DFT results

Crystal & Symmetry & Case & Theory & Remark & Result \\
\hline
CoZnTi$_{2}$O$_{6}$ & P1, No. 1 & - & PBE+U & - & heat of formation -2.71 eV atom⁻¹ \\
YScIn$_{2}$O$_{6}$ & R3, No. 146 & - & GGA-PBEsol & - & heat of formation -2.63 eV atom⁻¹ \\
Na$_{4}$AgF$_{3}$Br$_{2}$ & Immm, No. 71 & uniaxial [010] strain of +2%, laterally clamped & GGA-PBEsol & - & mean nearest-neighbour distance 2.464 Å; shortest center-to-vertex distance in the Br coordination polyhedron 2.815 Å; longest center-to-vertex distance in the Br coordination polyhedron 3.018 Å \\
Sn$_{2}$HfTe$_{4}$Se$_{2}$ & - & freestanding sheet, using the Sn$_{2}$GeTe$_{4}$Se$_{2}$ cell parameters & rSCAN & - & density of states within about 0.2 eV of the Fermi energy 0.270 states/eV per atom \\
tetragonal NbRu & - & +1.2% [110]/[001] shear strain & GGA-PBEsol & - & density of states within about 0.2 eV of the Fermi energy 1.162 states/eV per atom; average electron speed at the Fermi level 4.634 10⁵ m/s; energy relative to the unstrained structure 0.379 meV per atom; shear stress σ$_{s}$ 0.647 GPa \\
KTaS$_{3}$ & R3m, No. 160 & - & TPSS & - & theoretical band gap E$_{g}$ 0.68 eV \\
TiSSe & - & sheet, on the lattice of HfSSe & r²SCAN & doubtful & valence band maximum below the vacuum level 5.98 eV \\
HfSnO4 & Cmmm & +1% biaxial strain in the (001) plane & WC & - & theoretical minimum vertical band gap 1.972 eV \\
K$_{3}$GaS$_{3}$ & P2$_{1}$/c, No. 14 & using the K$_{3}$GaSe$_{3}$ cell parameters & HSE & - & theoretical band gap E$_{g}$ 3.40 eV \\
La$_{2}$BiAlO$_{6}$ & P4/mmm, No. 123 & - & GGA-PBE & - & density of states within about 0.2 eV of the Fermi energy 0.361 states/eV per atom \\
ordered Si$_{0.25}$Sn$_{0.25}$Ge$_{0.5}$O$_{2}$ & Cmmm, No. 65 & - & GGA-PBEsol & - & static dielectric constant κ 14.7 \\
FeCo3Ni & Cm & -2.25% biaxial strain in the (001) plane & GGA-PBEsol & - & theoretical band gap E$_{g}$ 0.00 eV \\
ScAlO$_{3}$ & C2/m, No. 12 & (001) biaxial strain, ε = -1.5% & PET-OMat-S (machine-learned potential) & - & energy relative to the unstrained structure 5.148 meV per atom; mean in-plane stress σ$_{∥}$ (positive = tensile) -5.212 GPa \\
Hf$_{3}$Al$_{3}$C$_{5}$ & P6$_{3}$/mmc, No. 194 & (0001) biaxial strain, ε = +1% & PET-OMAD-S (machine-learned potential) & - & cell volume per atom 11.9 Å³/atom \\
Pb$_{3}$ZrTi$_{2}$O$_{9}$ & Pm, No. 6 & (001) biaxial strain, ε = +1.5% & GGA-PBEsol & - & out-of-plane strain normal to (001) -1.159 % \\
Ca$_{6}$N$_{2}$PSb & P4/mmm, No. 123 & - & GGA-PBEsol & - & heat of formation -1.14 eV atom⁻¹ \\
PdPt$_{3}$SiGe$_{3}$ & Pm, No. 6 & (010) biaxial strain, ε = -0.8% & SevenNet-l3i5 (machine-learned potential) & - & cell volume per atom 16.4 Å³/atom \\
ordered Sn$_{0.6}$Si$_{0.4}$ & R3m, No. 160 & - & MACE-MPA-0 (machine-learned potential) & - & compression modulus 56 GPa \\
CaGe$_{4}$S$_{5}$ & I4/mmm, No. 139 & - & GGA-PBEsol & - & heat of formation -0.64 eV atom⁻¹ \\
Nb$_{2}$CSi & Pmmn, No. 59 & - & r²SCAN & - & cell volume per atom 14.2 Å³/atom \\
Ag2CuSn & P21/m & +3% biaxial strain in the (001) plane, other dimensions held & r²SCAN & - & theoretical band gap E$_{g}$ 0.00 eV \\
ordered Ti$_{0.75}$Zr$_{0.25}$N & C2/m, No. 12 & - & LDA & - & cell volume per atom 9.8 Å³/atom \\
MoSSe & P$\bar{3}$m1, No. 164 & - & MACE-MPA-0+D3(BJ) (machine-learned potential) & - & Voigt–Reuss–Hill shear modulus 37.05 GPa; E$_{VRH}$ 94.33 GPa; elastic constant C$_{11}$ 243.1 GPa; elastic constant C$_{12}$ 52.18 GPa; elastic constant C$_{13}$ 20.55 GPa; elastic constant C$_{33}$ 69.59 GPa \\
Ru$_{2}$FeNi & C2/m, No. 12 & (001) biaxial strain, ε = +2.4% & GGA-PBEsol & - & longest center-to-vertex distance in the Fe coordination polyhedron 2.654 Å; out-of-plane strain normal to (001) -2.097 % \\